Computed values

| Formula | Space group | System | Method | Remark | Result |
|---|---|---|---|---|---|
| tetragonal Au2AgAl | #123 | - | AM05 | - | electronic DOS in a window of about ±0.2 eV centered on the Fermi energy 0.259 states/eV per atom |
| Si4C3Ge | Pmc21 | neutral Ge vacancy, 32-atom cell, from the pure elements | HSE06 | doubtful: it includes the strain energy of another functional's geometry | formation energy E_f 3.33 eV |
| trigonal Li6NCl3 | #164 | (11-20) surface plane, film 3.6 angstroms in thickness | HSE06 | - | mean nearest-neighbour distance 2.091 Å; separation of the film's two opposite outermost atomic planes 2.104 Å; closest atom–atom distance 1.869 Å |
| Cu2TiF6 | P-31m | - | PBE0 | - | optical transition energy (median) 5.145 eV |
| tetragonal Ni7GaAs2 | #139 | P_As, site fraction 1/10 | MACE-MPA-0 (machine-learned potential) | - | substitution energy -0.88 eV |
| tetragonal Cs3KS2 | #115 | Ba_Cs (site 2 of 3), site fraction 1/12 | r2SCAN | doubtful | cell spin magnetic moment 0.078 μB; largest local spin magnetic moment μ_spin 0.003 μB |
| ZrPo | P63/mmc | (10-10) surface, 6.5 Å film | BEEF-vdW | doubtful | work function 3.79 eV |
| MgAg2GeO4 | I-4 | (100) surface, 5.0 Å film | HSE06 | - | IP 6.49 eV |